Computed values

* CHC(C)CC* → CCCC* + CH* on Al/Ru-terminated RuAl(110): RPBE//rev-vdW-DF2 (remark: not checked against measurements) ΔEr (each adsorbed species calculated separately) -0.81 eV